DFT results

With PBEsol on HSE06 geometries, we obtain for interstitial C (charge +1; spin moment 1 μB; 7.3 Å into the 4H-SiC from the interface; nearest its centre are C at 0.0 Å, C at 1.3 Å and Si at 1.8 Å) in a stack of SiO2 film on (11-20)-oriented 4H-SiC (remark: atoms' shifts narrowly missed their lab check; one small model of the interface) an initial-state C 1s binding-energy shift caused by the defect (one atom 1.3 Å from the defect's centre) of 1.23 eV, an initial-state Si 2p binding-energy shift caused by the defect (mean over 2 atoms 1.8 Å from the defect's centre) of 0.47 eV, an initial-state Si 2p binding-energy shift caused by the defect (mean over 2 atoms 2.6 Å from the defect's centre) of 0.45 eV, an initial-state C 1s binding-energy shift caused by the defect (mean over 2 atoms 2.7 Å from the defect's centre) of 0.49 eV, an initial-state Si 2p binding-energy shift caused by the defect (one atom 2.8 Å from the defect's centre) of 0.61 eV and an initial-state C 1s binding-energy shift caused by the defect (mean over 2 atoms 2.8 Å from the defect's centre) of 0.31 eV.